Simulation summary

HSE predicts that the N_O–Si_La complex in hexagonal lanthanum sesquioxide (S = 1/2 center of charge +1 and roughly Cs symmetry, on the O site coordinated by 6 La at 2.73 Å on average) (remark: this charge is never the stable one) has an integrated spin density summed over all La sites of 0.05 electrons, an integrated spin density summed over all N sites of 0.89 electrons, an integrated spin density summed over all O sites of 0.06 electrons and an integrated spin density summed over all Si sites of 0.00 electrons.

DD-PBE0 on HSE06 geometries predicts that the La_Zr–N_O complex in monoclinic zirconium(IV) oxide in P21/c (net charge -1, electron spin 1/2, host O site with 4 bonds to Zr averaging 2.21 Å, symmetry close to C1) (remark: this charge is never the stable one) has an integrated spin density summed over all La sites of 0.05 electrons, an integrated spin density summed over all N sites of 0.81 electrons, an integrated spin density summed over all O sites of 0.15 electrons and an integrated spin density summed over all Zr sites of -0.01 electrons.